Simulation summary

Calculations on tetragonal S1 Zr1 (P4/nmm) (+2% biaxial strain in the (001) plane) with PBEsol (remark: doubtful) yield a mean Fermi velocity of 5.633 10⁵ m/s and an energy relative to the unstrained cell of 12.89 meV/atom.
With optB88-vdW, we obtain for rhombohedral Cd4 Mg1 Se2 Te3 (R3m) a computed smallest direct gap of 0.195 eV.
Calculations on tetragonal Cd2 O1 Te1 (I-42d) with TM yield a formation energy of -0.63 eV/atom.
With optB88-vdW, we obtain for WMo3Te8 (Imm2) (+1.5% biaxial strain in the (010) plane) a computed band gap of 0.63 eV.
Calculations on LaPtP (P-6m2) with PBEsol yield a volume of 20.6 Å³/atom.
With PBEsol, we obtain for tetragonal ordered Ta0.5Nb2.5Si (P-4m2) a formation energy of -0.40 eV/atom.
Calculations on tetragonal P1 Ta1 (I4_1md) (+1.6% biaxial strain in the (001) plane, other dimensions held) with vdW-DF2 yield an energy relative to the unstrained cell of 11.11 meV/atom and a mean in-plane stress, positive in tension of 6.276 GPa.
Calculations on trigonal Al1 Ga1 In2 P4 (P3m1) (at 4 GPa) with r²SCAN yield a volume of 22.0 Å³/atom.
Calculations on PdSi2P3 (Imm2) with MACE-MPA-0 (machine-learned potential) yield a volume of 18.3 Å³/atom.
Calculations on tetragonal Al1 Ga1 N1 P1 (P-4m2) with r²SCAN+D3(BJ) yield a density of states within about 0.2 eV of the Fermi level of 0.057 states/eV per atom.
With PBEsol, we obtain for tetragonal Ge1 S2 Sc4 Si1 (I-4m2) a formation energy of -1.41 eV/atom.
Calculations on orthorhombic Ca1 Fe4 Ge4 Sr1 (Cmmm) with PBEsol yield a volume of 16.5 Å³/atom.
Calculations on Sr2Pd3In (R-3m) with PBEsol yield a lowest optical phonon at the zone centre (negative if imaginary) of 63.93 cm⁻¹.
Calculations on trigonal Cu2 K1 Na1 Se2 (P-3m1) with PET-OMat-S (machine-learned potential) yield a shear modulus (Hill average) of 19.89 GPa, a Young's modulus (Hill average) of 50.79 GPa, an elastic constant C11 of 104.0 GPa, an elastic constant C12 of 45.52 GPa, an elastic constant C13 of 15.57 GPa and an elastic constant C33 of 37.47 GPa.
Calculations on TiCo2Al (Fm-3m) (on the lattice of TiAg2Al) with PBEsol+DMFT yield a largest lasting moment of a d shell in the paramagnet of 0.739 μB, a largest instantaneous moment of a d shell of 1.616 μB and a mass enhancement of the quasiparticles of 2.828.
With HISS, we obtain for cubic Hf1 Mo4 Sc1 (F-43m) (at 5 GPa) (remark: without LO-TO splitting) a highest zone-center phonon of 332 cm-1.